DFT results

With r2SCAN+rVV10, we obtain for a surface O atom (bonded to Si, and to V of the adsorbate; accepting an H bond from O; 0.6 Å below the adsorbate-free surface's top heavy atom; one of 2 alike) beside the adsorbed product of the step O-H* + O-VOCl2* → (O)2VOCl* + HCl (earlier: VOCl3 binds at O-H and loses Cl as HCl) on amorphous SiO2 with 4.1 OH per nm² (coverage 0.69 per nm²) (remark: one small patch, and a learned potential made the glass; the surface is metastable, as it has a lower form; the product may have lower forms) a bond length O-Si of 1.65 Å, a bond length O-V (to the adsorbate) of 1.78 Å and a hydrogen-bond length from H to its acceptor (accepted from O) of 1.87 Å.